Simulation summary

crystal, space group, system, functional, remark, formation energy [eV]
L12 TiPd3, Pm-3m, "neutral Ti on the Pd site (Ti_Pd), supercell of 32 atoms, under titanium-rich conditions", DFT-PBEsol, -, 0.03
MoSeTe, P-6m2, "neutral Mo-on-Te antisite, 24-atom cell, from the pure elements", DFT (LDA), doubtful: it includes the strain energy of another functional's geometry, 4.35
t-Se, -, "neutral monovacancy (V_Se), 27-atom host supercell, chemical potentials taken from the elemental phases", PBE+D3(BJ), doubtful, 1.31
RbTiPBr2, P-6m2, "neutral Br on the P site (Br_P), 35-atom host supercell, chemical potentials taken from the elemental phases", DFT (LDA), doubtful: it includes the strain energy of another functional's geometry, -2.04
Bi2Sb4Te9, -, "neutral vacancy on the Te sublattice (V_Te) (site 8 of 9) in a sheet, 30-atom host supercell, chemical potentials taken from the elemental phases", LAK, doubtful: it includes the strain energy of another functional's geometry, 1.06
NaCuAs, P63/mmc, "neutral vacancy on the Na sublattice (V_Na), 24-atom host supercell, chemical potentials taken from the elemental phases", DFT-PBE, -, 2.07
InGaPAs, R3m, "neutral As on the In site (As_In), 28-atom supercell, -0.75% in-plane biaxial strain, (0001)-oriented in the ordered crystal's frame, pure-element reservoirs", DFT-PBE, -, 1.60
Pb2SnS2Te, P3m1, "neutral S interstitial (S_i), 24-atom host supercell, chemical potentials taken from the elemental phases", DFT-PBEsol, doubtful: it includes the strain energy of another functional's geometry, 0.83
CSi3, Fmm2, "neutral C vacancy, 32-atom cell, C-rich", DFT-PBE, -, 0.58
SrS2, I4/mcm, "neutral vacancy on the S sublattice (V_S), supercell of 24 atoms, under sulfur-rich conditions", revTPSS, doubtful: it includes the strain energy of another functional's geometry, 1.22
TaNbN2, P-6m2, "neutral H interstitial, 36-atom cell, from the pure elements", PET-MAD-S 1.6 (machine-learned potential), -, 1.12
C15 HfV2, Fd-3m, "neutral Hf on the vanadium site (Hf_V), supercell of 24 atoms, under vanadium-rich conditions", MACE-MPA-0 (machine-learned potential), -, 0.42
ScInO3, R32, "neutral vacancy on the Sc sublattice (V_Sc), 40-atom host supercell, chemical potentials taken from the elemental phases", r2SCAN+rVV10, -, 14.67
Th2SiGeO8, I-4m2, "neutral O interstitial, 48-atom cell, from the pure elements", r2SCAN+D3(BJ), -, 1.41
W3MoS8, Pmm2, "neutral W vacancy (site 3 of 3), 24-atom cell, from the pure elements", r2SCAN+rVV10, doubtful: it includes the strain energy of another functional's geometry, 6.76
GaAl6P7, Cm, "neutral vacancy on the P sublattice (V_P) (site 1 of 7), 42-atom host supercell, chemical potentials taken from the elemental phases", DFT (LDA), doubtful: it includes the strain energy of another functional's geometry, 4.38
In4GaP5, Cm, "neutral In interstitial (In_i), 30-atom host supercell, chemical potentials taken from the elemental phases", DFT (r2SCAN), -, 3.10
Li2TaNbO6, R3, "neutral Li-on-Ta antisite, 40-atom cell, from the pure elements", DFT-PBE, -, 13.18
Ge3Si3N8, Cc, "neutral vacancy on the N sublattice (V_N) (site 2 of 8), 28-atom host supercell, chemical potentials taken from the elemental phases", DFT (LDA), doubtful: it includes the strain energy of another functional's geometry, 5.26
α-Ga2O3, R-3c, "neutral vacancy on the O sublattice (V_O), supercell of 40 atoms, under gallium-rich conditions", RPBE, doubtful: it includes the strain energy of another functional's geometry, 1.34
In2Ga3PAs4, Cm, "neutral As vacancy (site 4 of 4), 30-atom cell, from the pure elements", MACE-MPA-0 (machine-learned potential), -, 2.70
Ti2HfCN2, I4/mmm, "neutral vacancy on the Ti sublattice (V_Ti), 30-atom host supercell, chemical potentials taken from the elemental phases", DFT (r2SCAN), -, 3.62
AlInO3, R32, "neutral vacancy on the In sublattice (V_In), 40-atom host supercell, chemical potentials taken from the elemental phases", DFT-PBEsol, -, 7.35
TaNb3N4, Imm2, "neutral vacancy on the Nb sublattice (V_Nb) (site 2 of 2), 32-atom host supercell, chemical potentials taken from the elemental phases", DFT-PBEsol, -, 2.21